Computed values

GGA-PBE gives mercuric fluoride [P-62m] a net magnetization of 0.00 μ_B/atom.
GGA-PBE predicts that Nb7Sb [P4/mmm] has a mass density of 8.63 g/cm3, a cohesive energy (E_coh) of 6.50 eV per atom and an electronic DOS g(EF) of 0.96 per eV per atom.
PBEsol+DMFT at 600 K with a fixed double counting, paramagnetic predicts that Rh2CoGe [I4/mmm] (double counting: fixed, kelvin: 600) has a DMFT bandgap Eg in the PM phase of 0.0 eV, a m*/m_band (DMFT) of 2.7, a γ per formula unit (DMFT) of 34.9 mJ/(mol K²), a largest long-lived local moment of the paramagnet along a single axis from dynamical mean-field theory of 1.4 μB and a largest equal-time local moment along one axis in DMFT of 1.80 μB.
r²SCAN gives Li2HfN2 [R-3m] an atomic volume of 10.2 Å^3/atom.
r²SCAN gives YPt2Tl [P63/mmc] an atomic volume of 20.7 Å^3/atom.
HSE gives SbTeCl [P3m1] a calculated Eg^dir of 1.55 eV.
GGA-PBE gives TiSi2O6 [I4/mmm] an atomic volume of 23.1 Å^3/atom.
r²SCAN predicts that chalcopyrite silver gallium selenide [I-42d] has a net magnetization of 0.00 μ_B/atom.